{"compound": "ScHfFe₄", "space_group": "F4̄3m", "system": "Va_Sc[0], pure-element reservoirs, 24-atom supercell", "method": "MACE-MPA-0 (machine-learned potential)", "formation energy E_f [eV]": 2.88}
{"compound": "Mg₃Zn₂O₅", "space_group": "R3̄m", "system": "Va_O[0] (next to 6 Mg), pure-element reservoirs, 40-atom supercell", "method": "r2SCAN+D4", "formation energy E_f [eV]": 7.49}
{"compound": "α-Sn", "space_group": "Fd-3m", "system": "neutral Sn vacancy, 32-atom cell, from the pure elements", "measured": "Sn (β, I41/amd): vacancy formation energy 0.51 eV", "method": "PBE+D3(BJ)", "remark": "doubtful", "formation energy E_f [eV]": 1.68}
{"compound": "WPCl", "system": "W_P[0] in a sheet, pure-element reservoirs, 36-atom supercell", "method": "LDA", "remark": "doubtful: it includes the strain energy of another functional's geometry", "formation energy E_f [eV]": 3.14}